## F-43m ZnSe containing 3.4×10²⁰ cm⁻³ of Cl_Se defects (1.56% of Se sites), periodic dopants in the neutral charge state, lattice vectors of the r2SCAN-relaxed undoped host, spin-orbit effects omitted
LAK on r2SCAN geometries results
remark: not checked against measurements
electron Fermi energy referenced to the conduction band edge: 0.771 eV

## wurtzite GaN, Al(Ga)-N(i) complex, charge 0, C1 symmetry, local vibrational mode: the 2nd highest of 6, shared by the defect's Al and N
PBEsol at r2SCAN's lattice results
harmonic wavenumber: 794 cm⁻¹

## amorphous In-Ga-Zn oxide (In:Ga:Zn = 5:1:3), O atom (bonded to 2 In and 2 Zn at 2.02 to 2.26 Å), defect-free, quenched sample 6
LAK on r2SCAN geometries results
remark: such values missed their lab check; a learned potential made the glass
¹⁷O C_Q: 3.75 MHz

## wurtzite AlN in P63mc, Pd on Al's site, charge -1, spin 1, about Cs symmetry, nucleus: N with 4 Al at 1.90 to 1.91 Å, 3.04 Å from the atom with the most spin
DD-PBE0 on HSE06 geometries results
isotropic ¹⁴N hfcc: 4.25 MHz
axial part b of the ¹⁴N hyperfine interaction (A∥ = a_iso + 2b): 0.81 MHz
¹⁴N quadrupole coupling constant e²qQ/h: 0.15 MHz
net spin within the atom's Voronoi cell: 0.032 electrons

## aqueous-phase reaction between HOCl and Ge(OH)(SiH3)3 forming HCl and Ge(OH)(SiH3)2(OSiH3), 1 molar in pure water, molecules treated as undissociated, explicit solvent omitted
LC-ωPBE-D3(BJ)/SMD//B3LYP-D4 results
remark: checked against only a few measurements
change in Gibbs energy on reaction at 25 °C: -352.2 kJ/mol

## reaction Ru(dmpd)2* → Ru(dmpd)* + dmpd* on Ru(0001) precovered with 1.3 dmpd per nm², 1.59 nm² cell, dmpd: 2,4-dimethylpentadienyl
harmonic transition-state theory on rev-vdW-DF2 results
remark: this method missed its lab check on clean surfaces' barriers; the saddle is mainly another motion than the bond's breaking; may be too fast, as any rise to the separated fragments isn't counted
base-10 logarithm of the forward reaction rate constant in s⁻¹ at 200 °C: 2.5
base-10 logarithm of the forward reaction rate constant in s⁻¹ at 300 °C: 4.3
base-10 logarithm of the forward reaction rate constant in s⁻¹ at 400 °C: 5.7

## hafnium interstitial in amorphous Si3N4, for q = +3, averaged over cells with only the lowest-energy site of each counted
r²SCAN results
remark: this method missed its lab check; a learned potential made the glass; the guest binds to a flaw of the glass in some cells; charge or spin leaves the guest in some cells
minimum interatomic distance to Hf: 2.04 angstrom

## substitutional Sn on the Ti site in amorphous Ti35Al15N50, mean of the per-site values
r²SCAN results
remark: a learned potential made the glass
Bader charge on the Sn atom: 1.33 e
volume of the Bader basin of Sn: 16.1 Å^3
local magnetic moment of Sn: 0 μB
minimum interatomic distance to Sn: 2.09 angstrom

## isolated Pd adatom on NH-terminated TiN(111) (1 ML NH on the sites of the next N layer)
rev-vdW-DF2 results
remark: the same calculation in r2SCAN+rVV10 missed its lab check on metal adatoms; an idealized termination
energy change on adsorbing an isolated atom on the surface (negative if bound): -1.308 eV

## baddeleyite-type HfO2, Ni(i), net magnetization 0 μB (q = +2), 1 μB (q = +1)
HSE results
remark: a lower electronic state was found; the host also self-traps holes; such values missed their lab check
full width at half maximum of the emission band at 0 K for hole capture at charge +1: 0.61 eV

## amorphous Ga-Zn oxide (Ga:Zn = 2:1), O atom (bonded to 2 Ga and 1 Zn; 2.87 Å from the defect) at an O vacancy with one H 3.4 Å away (charge +1; as H on metal; the missing O was bonded to 2 Ga and 1 Zn; the metals nearest to the vacant site are Ga at 1.7 Å, Ga at 2.0 Å, Zn at 2.1 Å, Ga at 3.3 Å and Zn at 3.4 Å)
r²SCAN results
remark: such values missed their lab check; a learned potential made the glass
¹⁷O C_Q: 5.44 MHz
quadrupolar asymmetry: 0.48

## SiC in P63mc, Si on C's site at the Si core of the basal 90° Shockley partial, 4H polytype, Burgers vector 1/3⟨1-100⟩, line along ⟨11-20⟩, glide plane (0001), core structure: glide set, with the single-period reconstruction, one defect per 12.3 Å of line
r²SCAN results
remark: not checked against measurements
ε(+2/+1) − E_VBM,bulk at the core: 0.64 eV
ε(+1/0) − E_VBM,bulk at the core: 0.78 eV
ε(+1/0) − E_VBM in the bulk: 0.07 eV

## C in Fd-3m, Be on C's site next to Sn on C's site, charge +1, spin 1/2, about Cs symmetry, nucleus: C with 4 C at 1.52 to 1.56 Å, 1.52 Å from the atom with the most spin, mean of 2 alike
HSE results
principal ¹³C hyperfine coupling constant of smallest magnitude: -1.53 MHz
intermediate-magnitude principal value of the ¹³C hyperfine tensor: -9.49 MHz
principal ¹³C hyperfine coupling constant of largest magnitude: -10.2 MHz
core spin-polarisation contribution to the ¹³C Fermi contact term: -2.17 MHz

## WS2, knocked-on sulfur atom, 2H phase, PKA bonded to 3 W atoms, 150-atom cell at 0 K, r2SCAN+rVV10 lattice constants, PKA launched ~3° off [000-1] and 128° from the vector to a bonded neighbour, aimed 0.2 Å wide of the W atom 4.7 Å in front
r2SCAN molecular dynamics results
remark: not checked against measurements
excess energy of the relaxed damaged cell over the undamaged cell following a recoil of 9.09 eV: 6.51 eV
excess energy of the relaxed damaged cell over the undamaged cell following a recoil of 9.95 eV: 6.50 eV

## α-cristobalite SiO2(101) surface with 4.9 single silanol groups per nm², band of the O-H stretch of weakly hydrogen-bonded OH bonded to Si (the higher in wavenumber of 2 such; one mode per cell) at the reacting site after the step Zn-O-H* + HfCl4 → Zn-O-HfCl3* + HCl (earlier: ZnMe2 binds at O-H and loses Me as CH4, then H2O replaces the grafted group's Me with OH, releasing CH4), cell covering 1.6 square nanometres
rev-vdW-DF2 results
remark: not checked against measurements; the product may have lower forms
I_IR per cell (E ⊥ surface): 2.4 km/mol

## hexafluoroacetylacetone (enol) adsorbed on amorphous Al2O3 with 7.2 F per nm², coverage 0.90 × 10¹⁴ cm⁻², molecular state
ωB97M-V//r2SCAN+rVV10 results
remark: not checked against measurements; one small patch, and a learned potential made the glass; the surface is metastable, as it has a lower form
E_ads (negative for stable adsorption): -1.45 eV

## β-Si3N4(0001) with surface group densities of 6.0 nm⁻² for NH2 and 6.0 nm⁻² for NH, etch step (*N)2(*NH)TiF + HCl(g) → (*N)2TiClF···*NH2 (HCl adding across the Ti-N back bond (to *NH); Ti in place of the reacting Si atom), computational cell spanning 1.50 nm² in the surface plane
r2SCAN+rVV10 results
vacuum-referenced highest occupied eigenvalue of the slab prior to the step: -4.51 eV
lowest unoccupied level of the slab relative to the vacuum level before reaction: -1.59 eV
highest occupied orbital energy ε_HOMO of the slab relative to E_vac (post-step, any volatile product removed): -5.09 eV
vacuum-referenced energy of the slab's lowest unoccupied state after reaction and desorption of any volatile product: -2.70 eV

## gaseous ScCp2(SiH3), name: bis(cyclopentadienyl)(silyl)scandium
PBE0-D3(BJ)//ωB97X-D3(BJ) results
remark: not checked against measurements
VIE: 7.48 eV
adiabatic ionisation energy to the rearranged cation: 6.89 eV
E(neutral) − E(anion) with both at the neutral equilibrium geometry: 0.48 eV
AEA: 0.76 eV
vertical detachment energy (VDE) of the anion: 0.75 eV

## otherwise H-covered Si(001)-2×1, reaction Sb(CH3)3(g) → Sb(CH3)2* + CH3* (dissociative adsorption) at neighbouring atoms of two dimers in one row (bare Si and bare Si), 2.36 nm² cell
r2SCAN+rVV10 results
difference in zero-point energy between the transition state and the adsorbed state: -0.06 eV
zero-point vibrational energy (ZPVE) correction to the TS energy, relative to the separated reactants: -0.03 eV
change in zero-point energy on adsorption, before reaction: 0.02 eV
ZPE contribution to the overall reaction energy, from the separated reactants to the product: 0.03 eV

## iridium interstitial in amorphous MgSiO3, for q = 0, averaged over cells with only the lowest-energy site of each counted
DD-PBE0 on r2SCAN geometries results
remark: not checked against measurements; a learned potential made the glass; the glass settled further in some cells
solution energy relative to a free Ir atom: -2.33 eV

## substitutional Ge on the W site in amorphous W50Si20N30, mean of the per-site values
r²SCAN results
remark: not checked against measurements; a learned potential made the glass
substitutional energy with respect to bulk germanium and bulk tungsten: 1.50 eV

## aqueous conversion of [WO2(C6H4NO2)(OH)2]⁻ (distorted octahedral, singlet, ligand bound by 1 carboxyl O and 1 ring N) to [WO3(C6H4NO2)]⁻ (trigonal bipyramidal, singlet, ligand bound by 1 carboxyl O and 1 ring N), balanced by liquid water; ligand, in any protonation state: picolinate
LC-ωPBE-D3(BJ)/SMD//B3LYP-D4 with no outer waters results
remark: not checked against measurements
standard Gibbs energy change at 25 °C: 14.2 kJ/mol

## amorphous InGaO_x (In/Ga = 1/5), In atom (neighbours O at 2.05, 2.11, 2.11, 2.11 and 2.25 Å; nearest metal Ga at 2.97 Å; 2.6 Å from the defect) at interstitial H (charge +1; as a hydroxyl; nearest metals Ga at 2.5 Å, In at 2.6 Å, Ga at 2.6 Å, In at 2.6 Å and Ga at 2.7 Å)
HSE06 ΔSCF on r2SCAN geometries results
remark: not checked against measurements; a learned potential made the glass; without the cell's charged background, about 0.2 eV higher per unit of positive charge
ΔE_B(In 3d) with respect to the pristine-film In average: -0.16 eV

## SnF4(001), reaction Sn(NH2)2* + F* + NH3(g) → Sn(NH2)3* + HF(g) at a top Sn atom (originally bonded to 6 F), simulation cell with a 1.65 nm² cross-section parallel to the surface
RPBE//r2SCAN+rVV10 results
remark: not checked against measurements
ΔE_uptake of the ligand: 0.13 eV